DFT results

With LDA, we obtain for the (11-20) surface of BaSrZnAs2 (P3m1) (8.7 Å film) an ionization potential of 3.55 eV. Calculations on SnHfS₄ (110) (#88) (slab thickness = 8.8 Å) with PBE0@PBE yield an ionization potential of 6.92 eV. With PBEsol, we obtain for NiZrGe₂ (100) (#31) (slab thickness = 5.9 Å) (remark: doubtful: it includes the strain energy of another functional's geometry) a surface energy of 1.49 J m⁻². With rev-vdW-DF2, we obtain for a sheet of α-GeSe (Pnma) (1 layer) (remark: doubtful) a m_e* of 0.20 mₑ. With PBEsol, we obtain for PdPtSi₂ (#26) a DOS within ~0.2 eV of E_F of 0.249 states/eV per atom. Calculations on Ga2AlSbAs2 (P3m1) with PBEsol yield a volume of 24.7 Å3/atom. Calculations on Al₄AsP₃ (#215) with PBEsol+D3(BJ) (remark: doubtful) yield a relative permittivity ε_r (electronic contribution, averaged over directions) of 8.558 and a n_∞ (orientational average) of 2.925. Calculations on Cd₄SSe₃ (010) (#8) (slab thickness = 10.8 Å) with PBE yield a mean distance to the closest neighbouring atom of 2.594 Å, a film thickness t from the outermost nuclear positions of 9.127 Å and a shortest interatomic distance of 2.480 Å. With PBEsol+D3(BJ), we obtain for a free-standing 2D crystal of Bi₃SbSe₂Te₄ (#8) (2 layers thick) a calculated E_g^dir of 0.397 eV. With LDA, we obtain for AlTi (11-20) (#187) (slab thickness = 8.6 Å) a DOS within ~0.2 eV of E_F of 0.972 states/eV per atom. Calculations on F substituting for O (site 3 of 10) in YScSiO5 (C2) (1 in 20) with r²SCAN yield a cell parameter a of 14.19 Å, a lattice parameter b of 6.592 Å, a c-axis lattice parameter of 10.25 Å, a mean separation between the doped site and its nearest neighbour (NN) of 1.676 Å and a ΔV_atom/V_atom of 1.560 %. With PBEsol, we obtain for Fe4Ni (Fmmm) a DOS within ~0.4 eV of E_F of 1.046 states/eV per atom, a spin polarization around the Fermi energy of -0.74 % and a largest on-site spin moment of 2.323 μ_B. Calculations on Zn₃S₂Se (#156) with HSE06@PBE yield a calculated max. energy gap near E_F of 2.664 eV and a calculated E_LUMO − E_HOMO of 2.664 eV. With r²SCAN, we obtain for a Rb atom occupying a K lattice site in NaCl-type potassium iodide (site fraction 1/16) a cell parameter a of 7.115 Å, a mean distance between the dopant and its 6 nearest neighbours of 3.621 Å and a ΔV_atom/V_atom of 0.869 %. Calculations on a free-standing 2D crystal of TiNiCl₆ (#146) (2 layers thick) with LDA yield an EA of 5.98 eV. Calculations on an arsenic substitutional on tellurium (As_{Te}) (site 3 of 5) in Mn₂Cd₃Te₅ (#8) (site fraction 1/15) with revPBE yield a net spin magnetization integrated over the cell of 29 μ_B and a largest on-site spin moment of 4.761 μ_B. With r²SCAN, we obtain for Al2CoRu (P4/mmm) a Hill-averaged shear modulus G_H of 133.9 GPa, a VRH Young's modulus of 330.7 GPa, a formation energy referenced to the Pm-3m phases of AlRu and AlCo of -11.08 meV atom⁻¹, a Voigt-Reuss-Hill Poisson ratio ν_VRH of 0.235, a longitudinal sound velocity v_l (polycrystalline) of 7.338 km/s and a transverse elastic wave velocity in the polycrystal of 4.318 km/s. Calculations on a tantalum substitutional on hafnium (Ta_{Hf}) in HfSSe (#156) (site fraction 1/9) with PBE+D3(BJ) yield a cell parameter a of 3.618 Å, a c-axis lattice parameter of 5.932 Å, a mean distance between the dopant and its 6 nearest neighbours of 2.542 Å and a ΔV_atom/V_atom of -2.005 %. Calculations on a sheet of 1T-HfS2 (P-3m1) (2 layers) with r²SCAN yield a harmonic mean of the directional hole effective masses of 0.276 mₑ. Calculations on Ga3AsSb2 (P3m1) with LAK (remark: doubtful) yield a DOS within ~0.4 eV of E_F of 0.027 states/eV per atom. Calculations on AlInN₂ (11-20) (#156) (slab thickness = 5.0 Å) with HSE06@PBE yield a calculated E_g^dir of 1.684 eV. Experimentally, Al0.5In0.5N (alloy, wurtzite, P63mc) has an optical gap of 2.56 eV (film, sputtered on sapphire, degenerate n-type 10^20-10^21 cm-3, Burstein-Moss shifted). Calculations on GaAl₂In₃Cu₆O₁₂ (#162) with MACE-MPA-0 (machine-learned potential) yield a B_0 of 129 GPa. With PBEsol, we obtain for Zn2SnGeP4 (I-4) a volume of 21.0 Å3/atom. With HSE06, we obtain for a fluorine substitutional on oxygen (F_{O}) (site 2 of 3) in TaLi₅O₅ (#12) (20% F doping) (remark: doubtful: the moment doesn't fit the electron count, so bands are partly filled on this k-mesh) a calculated max. energy gap near E_F of 4.822 eV, a calculated E_LUMO − E_HOMO of 0.000 eV, a net spin magnetization integrated over the cell of 0.504 μ_B and a largest on-site spin moment of 0.028 μ_B.